Formula & Symmetry & Method & Remark & ΔE$_{f}$ [eV/atom] \\
\hline
Ti2RhNiAg2Al2 & Fmm2 & PBEsol & - & -0.34 \\
AgAu$_{2}$CoIn$_{2}$ & R3m & r2SCAN+rVV10 & doubtful: it includes the strain energy of another functional's geometry & 0.09 \\
GaNi$_{2}$Pt & I$\bar{4}$m2 & r²SCAN & - & -0.36 \\
At$_{2}$Pb & P6$_{3}$mc & rev-vdW-DF2 & - & -0.70 \\